Within DFT-r2SCAN, NiPdZn10 in Imm2, No. 44 is found to have a D(E) averaged from about 0.4 eV below to about 0.4 eV above EF of 0.274 states/eV per atom.
Within DFT-PBEsol, V2GaC MAX phase ((10-10) in-plane biaxial strain of +2.4%) is found to have a theoretical bandgap energy of 0.00 eV.
Al2STe2 in Imm2, No. 44 was studied in DFT-PBEsol, where its volume equals 28.5 Å^3/atom.
SrIr2P2 in I4/mmm (-3% uniaxial strain along [110]) was studied in rSCAN, where its D(E) averaged from about 0.2 eV below to about 0.2 eV above EF equals 0.384 states/eV per atom.
Within TM, InSH in P-6m2, No. 187 is found to have a formation energy from the elements of 0.01 eV atom⁻¹.
Within BEEF-vdW, Al4Sb3Se in Cmmm, No. 65 is found to have a D(E) averaged from about 0.2 eV below to about 0.2 eV above EF of 0.427 states/eV per atom.
Within DFT-HSE06, PbGe3 in P-4m2, No. 115 ((110) in-plane biaxial strain of +0.5%) is found to have a D(E) averaged from about 0.2 eV below to about 0.2 eV above EF of 0.043 states/eV per atom.
Rb3ScF6 in Fm-3m, No. 225 was studied in DFT-HSE06, where its energy at which optical absorption first reaches 10 per micrometre equals 9.776 eV, its R at 589 nm equals 2.809 %, its optical constant n at 589 nm equals 1.403, its extinction coefficient κ (λ = 589 nm) equals 0.000, its optical constant n at 193 nm equals 1.479 and its extinction coefficient κ (λ = 193 nm) equals 0.000.